Task: estimate the HISS result for Al at the Sc position (Al_Sc) in C-type scandium sesquioxide (Sc site surrounded by 6 O atoms averaging 2.12 Å away, m_tot(q = 0) = 0 μB, m_tot(q = -1) = 1 μB).
Answer: configuration coordinate displacement ΔQ for the 0/-1 transition 2.11 amu^½ Å and largest atomic displacement between the 0 and -1 charge states 0.15 Å

Task: estimate the rev-vdW-DF2 result for SiH2I adsorbed on Ru/Si-terminated CsCl-type RuSi(110) precovered with 2.1 tmm per nm² (0.97 nm² cell, tmm: trimethylenemethane).
Answer: net Bader charge of the adsorbate 0.02 e, Δφ on adsorption 0.01 eV and wavenumber of the stiffest harmonic adsorbate mode 2072 cm⁻¹

Q: What does rev-vdW-DF2 give for the surface reaction CH₂CCH* → CH₂CC* + H* over θ-CuAl₂(101) (Al/Cu termination)?
A: The C-H bond length in the transition state (breaking bond) is 1.59 Å, the magnitude of the imaginary frequency at the transition state in the rigid-slab approximation is 1186 cm⁻¹, the transition-state net Bader charge of the adsorbate is -2.61 e and the zero-point energy contribution to the forward activation barrier is -0.19 eV.

Task: estimate the rev-vdW-DF2//r²SCAN+rVV10 result for the reaction HF(g) → HF(surface, split or whole) on bare TiO₂-terminated tetragonal SrTiO₃(001) after adsorption of 9.9 HF per nm² (1.21 nm² surface cell) (remark: not checked against measurements; a rebuilt layer, which a real surface needn't reach).
Answer: mean energy of reaction for building up this coverage from zero -1.50 eV and average ΔE of reaction over the coverage range from 7.4 per nm² to the present coverage -1.05 eV

Q: What does HSE06 band edges on the r²SCAN+rVV10 line-up give for a shorted capacitor of wurtzite Al0.67Sc0.33N (0001) between Mo(110) electrodes (8 cation planes thick, ordered alloy with zigzag chains of the rarer cation, bcc Mo strained to fit the film, single domain, with 1/3 F added for each outermost cation at its top interface, polarized toward the top interface) (remark: this method missed its lab check)?
A: The electron Schottky barrier height with polarization pointing away from the interface is 1.35 eV, the electron injection barrier at the electrode to which the polarization points is 1.71 eV, the hole Schottky barrier height with polarization pointing away from the interface is 2.89 eV and the Schottky barrier for holes Φ_Bp (P toward the contact) is 2.52 eV.

Task: estimate the LAK with a full core hole on r²SCAN geometries result for an O atom (neighbours Zn at 2.01 Å (which has 4 O), Zn at 2.02 Å (4 O), In at 2.07 Å (4 O), Zn at 2.13 Å (5 O); 2.55 Å from the defect) at an O vacancy (charge 0; the missing O was bonded to 3 In and 2 Zn; nearest metals In at 1.5 Å, Zn at 2.2 Å, Zn at 2.3 Å, In at 2.6 Å and In at 2.6 Å) in amorphous In-Zn oxide (In:Zn = 1:5) (remark: such values missed their lab check; a learned potential made the glass).
Answer: oxygen K-edge absorption threshold shift ΔE relative to the same atom in the absence of the defect -1.03 eV and O K-edge absorption centroid shift relative to the same atom without the defect -0.38 eV

Task: estimate the PBEsol on HSE06 geometries result for Hg at the Ge position (Hg_Ge) in rutile germanium(IV) oxide (P4₂/mnm, No. 136) (charge +1, spin 1/2, about D2h symmetry, nucleus: Ge with 6 O at 1.83 to 1.91 Å, 3.5 Å from the atom with the most spin, mean of 4 alike).
Answer: ⁷³Ge quadrupolar coupling constant 24.9 MHz and atomic spin population (Voronoi partitioning) 0.002 electrons

Task: estimate the HSE06-D3(BJ)//r²SCAN+rVV10 result for a neutral O atom on C's site in hydrogen-terminated 4H-SiC(112̄0) surface (1.07 nm² supercell) (remark: includes a rearrangement of the surface; its k-points omit Γ, so the gap may be too wide; the dopant has lost some of that site's bonds).
Answer: computed gap of the thin slab with its surface states (with O in the fifth atomic layer) 2.78 eV, highest occupied level of the slab (with O in the fifth atomic layer, relative to vacuum) -4.59 eV and lowest unoccupied level of the slab (with O in the fifth atomic layer, relative to vacuum) -1.81 eV

Task: estimate the HSE06 on r²SCAN geometries result for an H atom (neighbours Zn at 1.61 Å (which has 3 O), Zn at 1.87 Å (4 O); nearest O at 2.69 and 2.83 Å) at an O vacancy holding one H (charge -1; as H on metal; the missing O was bonded to 2 Ga and 2 Zn; nearest metals Zn at 1.8 Å, Zn at 2.2 Å, Ga at 2.7 Å, Ga at 3.1 Å and Ga at 3.4 Å) in a-InGaZnO (In:Ga:Zn = 1:3:6) (remark: such values missed their lab check, which had only other elements; a learned potential made the glass; it may ionize in a larger cell; metals trap two of the electrons, and in HSE06 such forms are almost never as stable as charge +1).
Answer: ²H quadrupole coupling C_Q (eQV_zz/h) 0.072 MHz and asymmetry parameter η of the electric field gradient tensor 0.11

Task: estimate the DFT-r2SCAN result for an extra Ar atom in amorphous Ti35Al15N50 (in one cell, at the most stable site, with nearby atoms Ti 2.44, Al 2.70, N 2.70, N 2.76, Ti 2.89, Ti 3.03 Å away) (remark: a most stable site has a host atom moved to another place, and a lower one may have been missed; a learned potential made the glass).
Answer: Ar vibrational frequency (frozen host, lowest of three modes) 151 cm⁻¹, rigid-host ν_vib(Ar) for the middle of the three modes 224 cm⁻¹ and argon vibrational wavenumber in the fixed host (highest of three modes) 256 cm⁻¹

Q: What does DFT-HSE06 give for vanadium at the Si position paired with B at the C position in 4H-carborundum (4H polytype, charge -1, spin 1/2, on the quasi-cubic site of C and the quasi-cubic site of Si, about Cs symmetry, nucleus: Si with 3 C at 1.90 to 1.92 Å and 1 B at 1.92 Å, 3.21 Å from the atom with the most spin, mean of 2 alike) (remark: a mean over unlike nuclei or directions; sensitive to the k-mesh)?
A: The atomic spin population (Voronoi partitioning) is 0.007 electrons, the s contribution to the site's PAW-sphere spin magnetisation is 0.004 electrons, the p-orbital spin population in the atom's PAW sphere is 0.004 electrons and the d-projected spin magnetization within the atom's PAW sphere is -0.001 electrons.

Q: What does DFT-PBEsol give for Pd/Cu(111) (single adatom, B step, triangular microfacet)?
A: The E_step − E_terrace (adatom at the lower step edge) is -0.880 eV.

Task: estimate the r²SCAN-D4//ωB97X-D3(BJ) result for an intermediate of the gas-phase ligand exchange Ti(CH3CH(CH3)O)4 + BH3 → TiH(CH3CH(CH3)O)3 + BH2OCH(CH3)2 (singlet, with both the old and the new bonds) (remark: not checked against measurements).
Answer: relative enthalpy at 298 K (vs. separated reactants) -125.0 kJ mol⁻¹

Q: What does optB86b-vdW on r²SCAN geometries give for Hf at the vanadium position (Hf_V) in vanadium(III) nitride (P6̄m2, No. 187) (remark: not checked against measurements)?
A: The dissolution energy of Hf with elemental bulk Hf and V as reference states is 0.94 eV.

Q: What does DFT-r2SCAN give for an O atom (bonded to 3 In and 1 Ga; 3.97 Å from the defect) at an O vacancy holding two H (charge 0; as two H on metals; the missing O was bonded to 2 In and 1 Ga; nearest metals Ga at 1.9 Å, In at 2.0 Å, In at 2.1 Å, In at 3.4 Å and In at 3.8 Å) in amorphous In-Ga oxide (In:Ga = 2:1) (remark: such values missed their lab check; a learned potential made the glass; the structure isn't a minimum in HSE06; includes a lasting rearrangement of the glass)?
A: The nuclear quadrupole coupling constant C_Q of ¹⁷O is 2.50 MHz and the asymmetry parameter η of the electric field gradient tensor is 0.89.

Task: estimate the r²SCAN+rVV10 result for the ligand transfer F* + SiBr4 → Br* + SiFBr3, which hands Br to a top Al atom (originally bonded to 2 O and 2 F) on fluorinated α-Al2O3(0001), with 10.2 F per nm² (1.37 nm² cell) (remark: the starting site has a lower form).
Answer: Br-Al separation at the saddle point (bond formed in the reaction) 2.38 Å, Si-F separation at the saddle point (bond formed in the reaction) 1.84 Å, interatomic Si-Br distance in the activated complex (bond cleaved by the reaction) 2.67 Å, interatomic F-Al distance in the activated complex (bond cleaved by the reaction) 1.81 Å and lower bound on the imaginary frequency of the transition state 57 cm⁻¹